{"formula": "L12-ordered CuAu3", "case": "(110) surface orientation, in-plane transport direction orthogonal to [001], no grain boundaries, purely diffuse surface scattering", "xc": "r2SCAN + a Boltzmann size-effect model", "remark": "not checked against measurements; its bulk resistivity comes from a calculation that missed its lab check", "thin-film resistivity at 295 K (5 nm thick) [μΩ cm]": 16.8, "thin-film resistivity at 295 K (10 nm thick) [μΩ cm]": 11.0, "thin-film resistivity at 295 K (20 nm thick) [μΩ cm]": 7.88}
{"formula": "Ag adatom on free-standing phosphorene", "xc": "HSE06 hybrid DFT", "remark": "depends on the cell's size; such values missed their lab check", "transition level above valence band (0/-1) [eV]": 1.82, "transition level below conduction band (0/-1) [eV]": -0.22, "transition level relative to the vacuum level (0/-1) [eV]": -3.64}
{"formula": "self-trapped holes (a peroxide at charge +2) in amorphous In-Ga-Zn oxide (In:Ga:Zn = 1:1:2)", "case": "on atoms within a few Å of an O site at the top of the valence band, originally bonded to Ga at 1.84 Å, Zn at 1.91 Å, Zn at 1.97 Å, Fermi level at the conduction band minimum, against the perfect film", "xc": "HISS", "remark": "a learned potential made the glass; not checked against measurements, and a related check on crystals missed; a single hole may be bound too weakly; one site in one model", "formation energy (charge +1) [eV]": 2.71}
{"formula": "Ti-site Si in the TiN(111)/o-phase Hf0.5Zr0.5O2/TiN(111) capacitor enriched in O by 5.6 atoms/nm²", "case": "at interface 1, in the electrode monolayer next to the oxide, with 3 N–defect and 3 O–defect bonds, 6.3×10¹³ cm⁻²", "xc": "GGA-PBEsol", "remark": "one site in one model", "Bader charge of the Si atom [e]": 2.99}